Simulation summary

Crystal & Space group & Case & Functional & Result \\
\hline
MgLa2BiO6 & R-3 & - & DFT (PBEsol) & ΔEf -2.6 eV atom⁻¹ \\
rhombohedral BiSbTe3 & R3m & under 1.5 GPa pressure & PBE+D3(BJ) & unit-cell parameter a 4.288 Å; c 29.52 Å; ρ_calc 7.562 g cm⁻³; average nearest-neighbor distance ⟨dNN⟩ 3.044 Å; shortest Bi nearest-neighbour distance 3.049 Å; longest Bi–X distance (X = first-shell neighbor) 3.201 Å \\